- V2Pd3 (I4/mmm), (110) surface, 3.8 Å film: DFT (r2SCAN) surface energy 2.2 J/m2
- SrCuMnTe3 (P21/m), (001) surface, 9.0 Å film: DFT (PBEsol) DOS within ~0.2 eV of EF 0.395 states/eV per atom, degree of spin polarisation around EF 88.28 %, largest local magnetic moment (spin contribution) 3.900 μ_B